According to r²SCAN+rVV10, 1T-PtTe2 has a wavenumber shift per unit pressure of the highest-lying mode of 2.2 cm-1/GPa, a Grueneisen coefficient of the highest-lying vibrational mode of 0.58, a lowest Grüneisen parameter among modes from 50 cm-1 upward of -0.4 and a bulk modulus B of 45 GPa.